Simulation summary

GGA-PBEsol predicts that willemite-II Si3N4 (I-43d) (-1% biaxial strain in the (001) plane) has a lowest Γ-point phonon frequency excluding acoustic modes (imaginary reported as negative) of 269.7 cm^-1 and an ε∞ (isotropic average) of 4.733. In the lab, unstrained Si3N4 (amorphous) shows an electronic permittivity of 3.8.